[HSE] Ag2HgGeSe4 in I-42m, (100) surface, 14.7 Å film: EA = 5.31 eV
[TM] Mg4NiCu(101) slab in P4/mcc, 6.0 Å film: work function φ = 3.78 eV
[r²SCAN] GeSi5 in P2/c: ΔE_f = 0.00 eV atom⁻¹
[r²SCAN] W3Mo5 in P4mm, neutral H at an interstitial site, 32-atom cell: density of states within about 0.4 eV of the Fermi energy = 0.566 states/eV per atom
[SOGGA] Ta4AuSiC2(11-20) slab in P-6m2, 4.8 Å film (remark: doubtful: it includes the strain energy of another functional's geometry): surface formation energy = 2.86 J/m²
[HSE] Ge8S3Se3Te2 in Cm, two-dimensional structure, 2 layers: computed smallest direct gap = 1.472 eV
[GGA-PBEsol] Ga4Al2N5As in P3m1, C substituting for N (site 5 of 5), 1 in 15: density of states within about 0.4 eV of the Fermi energy = 0.058 states/eV per atom
[PET-OMat-S (machine-learned potential)] Sc6ZrS8 in Fm-3m, neutral N at an interstitial site, 30-atom cell, from the pure elements: formation energy = 1.37 eV